Computed values

MoGeSi (space group I4mm, tetragonal) | DFT (PBEsol) | a-axis length 3.246 Å | c 8.010 Å | ρ 7.737 g cm⁻³ | nearest-neighbor distance averaged over all atoms 2.618 Å | shortest nearest-neighbor distance 2.616 Å
Li2TaNbO6 (space group R3, rhombohedral), Sn replacing Nb, 1 out of 4 | DFT (PBEsol) | a-axis length 5.222 Å | c 14.17 Å | avg. dopant–NN distance (6 neighbors) 2.080 Å | change in average atomic volume 0.723 %
hcp Sr (space group P63/mmc) | r2SCAN meta-GGA | a-axis length 4.287 Å | c 7.168 Å | ρ 2.551 g cm⁻³ | nearest-neighbor distance averaged over all atoms 4.287 Å | average distance from Sr to its 12 nearest neighbors 4.321 Å; vs experimental value: a = 4.28, c = 7.05 Å (β (hcp), phase stable above 486 K), density 2.55 g/cm³ (hcp, 521 K, X-ray)
TaSbO5 (space group Pm, monoclinic) | DFT (PBEsol) | a-axis length 3.862 Å | cell parameter along the b axis 3.826 Å | c 6.738 Å
FeMoSi2 (space group P2_1, monoclinic) | DFT (PBEsol) | a-axis length 4.650 Å | cell parameter along the b axis 4.621 Å | c 4.680 Å | ρ 6.870 g cm⁻³ | nearest-neighbor distance averaged over all atoms 2.327 Å | conventional unit-cell parameter β 91.14 deg
InAlSbAs (space group P3m1, trigonal), Ge replacing In (next to 3 As and 1 Sb), 1 out of 9 | r2SCAN meta-GGA | a-axis length 4.313 Å | c 21.35 Å | avg. dopant–NN distance (4 neighbors) 2.586 Å | change in average atomic volume -0.823 %
full-Heusler CrCo2Al, Mn replacing Cr, 1 out of 8 | DFT (PBEsol) | a-axis length 5.635 Å | avg. dopant–NN distance (8 neighbors) 2.461 Å | change in average atomic volume -0.069 %
Fe6GaBi (space group P-6m2, hexagonal), Mn replacing Fe (site 1 of 2), 1 out of 18 | DFT (PBEsol) | a-axis length 5.311 Å | c 4.231 Å | avg. dopant–NN distance (12 neighbors) 2.626 Å | change in average atomic volume -0.153 %